Computed values

DFT-PBEsol run on TaZr2Si2 (space group P4/mbm) finished: ΔEf = -0.91 eV/atom
DFT (LDA) run on Sc3Se2S (space group Immm) (remark: doubtful: it includes the strain energy of another functional's geometry) finished: ΔEf = -1.93 eV/atom
r2SCAN+rVV10 run on La4Cu2O (space group I4/mmm) finished: ΔEf = -0.94 eV/atom
hybrid DFT (HSE06) run on CrK2FrO4 (space group I-42m) (remark: doubtful: it includes the strain energy of another functional's geometry) finished: ΔEf = -1.75 eV/atom
SCAN run on Pt4Cu2InGa (space group I4/mmm) (remark: doubtful: it includes the strain energy of another functional's geometry) finished: ΔEf = -0.46 eV/atom
hybrid DFT (HSE06) run on CdHgZn2S3Se (space group Cm) finished: ΔEf = -0.72 eV/atom
SevenNet-0 (machine-learned potential) run on IrLa3O7 (space group Cmcm) finished: ΔEf = -2.68 eV/atom
MACE-MPA-0 (machine-learned potential) run on HfTiNbN3 (space group P3m1) finished: ΔEf = -1.53 eV/atom
rSCAN run on Li2SiS3 (space group Cc) (remark: doubtful: it includes the strain energy of another functional's geometry) finished: ΔEf = -1.22 eV/atom
hybrid DFT (HSE06) run on ordered Zr0.75Ti0.25Rh (space group P4/mmm) (remark: doubtful: it includes the strain energy of another functional's geometry) finished: ΔEf = -0.90 eV/atom
DFT (r2SCAN) run on Fe4ZrGe2 (space group P42/mnm) (remark: doubtful) finished: ΔEf = -0.24 eV/atom
optPBE-vdW run on InSn2SbTe5 (space group P21) (remark: doubtful: it includes the strain energy of another functional's geometry) finished: ΔEf = -0.21 eV/atom